Calculated properties

Calculations on Ni4SiGe3 (space group Cm) (-2.4% uniaxial strain along [100], other dimensions held) with PET-OMat-S (machine-learned potential) yield an elastic strain energy of 4.719 meV/atom and an applied uniaxial stress (σ > 0 for tension) of -4.855 GPa. Calculations on Pb₆SeTe₅ (space group P-3m1) (-1% strain applied along the [11-20] axis) with SevenNet-l3i5 (machine-learned potential) yield an elastic strain energy of 0.438 meV/atom and an applied uniaxial stress (σ > 0 for tension) of -0.406 GPa.